When a shorted capacitor of polar (Pca21) Hf0.5Zr0.5O2 (111) between Pt(111) electrodes (6 cation planes thick, ordered alloy, fcc Pt strained to fit the film, abrupt single-domain model, polarization counted from cubic fluorite, polarized from bottom to top, with one O vacancy in the outermost layer at the top interface, one per 45 Å², neutral cell) is calculated with r2SCAN+rVV10 (remark: not checked against measurements; an electrode reconstructed), the uncorrected E_form per vacancy with μ set by O2 at 0 K is 2.88 eV, the Bader electron transfer ΔN (defect → bottom-electrode atoms) is 0.00 and the ΔNe (Bader, defect to top electrode's own atoms) is 0.92. When ThCr2Si2-type BaRu2As2 (structure optimized with r2SCAN) is calculated with r²SCAN, the ⟨vF⟩ is 4.87 ×10⁵ m/s.